Simulation summary

crystal & symmetry & functional & result \\
\hline
monoclinic InGa$_{3}$Bi & C2/m & r²SCAN & occupied Ga 4p band center relative to the Fermi level -3.88 eV; 6s orbital population per Bi atom (occupied states) 1.8; occupied Bi 6s band center relative to the Fermi level -10.73 eV; 6p orbital population per Bi atom (occupied states) 3.0; occupied Bi 6p band center relative to the Fermi level -2.69 eV \\
Ni5(SeO3)4Cl2 & P-1 & r2SCAN+U & m$_{e}$* at 3° from c 14 m0; m$_{e}$* at 14° from b 20 m0; m$_{e}$* (11° from a*) 38 m0 \\
triclinic MgMnP$_{2}$O$_{7}$ & P-1 & r2SCAN+U & maximum spin moment within an atomic sphere 4.22 μB \\
Ca3PdN & Pm-3m & r²SCAN & atomic volume 22 Å³/atom \\